{"formula": "Ag_2 cluster on a 1T-SnS2 monolayer", "case": "most favorable stacked or standing-up configuration", "xc": "r²SCAN+rVV10", "shortest Ag-Ag distance within the cluster [Å]": 2.58, "shortest distance to a surface S atom [Å]": 2.63, "net Bader charge on the cluster [e]": 0.24, "net Hirshfeld spin moment on the cluster [μB]": 0.0, "adhesion energy against the free cluster frozen in this shape (positive if bound) [eV]": 1.06}